Computed values

r²SCAN+rVV10 run on amorphous SiO₂ with 4.1 OH/nm², band of the bend of OH bonded to Si (mixed with the Si-O stretch of OH bonded to Si; motion of the slab's own bonds; one mode per cell) at the reacting site after the step O-H* + O-Ru(EtCp)* → (O)2Ru* + EtCpH (earlier: Ru(EtCp)(dmpd) binds at O-H and loses dmpd as Hdmpd; dmpd = 2,4-dimethylpentadienyl), 1.5 nm² surface cell (remark: such values missed their lab check in r2SCAN+rVV10; one small patch, and a learned potential made the glass; the product may have lower forms) finished: harmonic wavenumber = 836 cm⁻¹
r²SCAN run on baddeleyite-type hafnia, F-on-O substitution paired with a Zr-on-Hf substitution, O site (3 × Hf, 2.04–2.14 Å), q = -1 (remark: such values missed their lab check) finished: ΔEB(O 1s) w.r.t. perfect bulk (initial-state approx., 1 atom, 2.0 Å from defect center) = -0.01 eV, ΔEB(O 1s) w.r.t. perfect bulk (initial-state approx., 1 atom, 2.2 Å from defect center) = -0.38 eV, initial-state O 1s core-level binding-energy shift relative to the perfect crystal, averaged over 2 atoms 2.4 Å from the defect center = -0.29 eV, initial-state O 1s core-level binding-energy shift relative to the perfect crystal, averaged over 2 atoms 3.1 Å from the defect center = -0.12 eV, oxygen 1s initial-state core-level shift (CLS) in binding energy with respect to the pristine crystal, for the one atom with the lower value among 2 inequivalent types 3.2 Å from the center of the defect = -0.30 eV, initial-state ΔEB(O 1s) w.r.t. perfect crystal (avg. of 2 atoms at r = 3.2 Å from defect center, higher-valued of 2 site types at this r) = -0.06 eV